DFT results

α-cristobalite SiO2(101) with a single-silanol density of 4.9 nm⁻², band of the rock of CH3 bonded to Si (mixed with the motion of the slab's own bonds; the 3rd highest in wavenumber of 3 such; one mode per cell) at the reacting site before the step O-SiMe3* + AlCl3 → O-AlCl2* + SiMe3Cl (earlier: SiMe3(NMe2) binds at O-H and loses NMe2 as HNMe2), A_cell = 1.6 nm²
functional: rev-vdW-DF2
remark: such values missed their lab check in r2SCAN+rVV10; less sure, as it couples to atoms that were held
harmonic wavenumber: 658 cm-1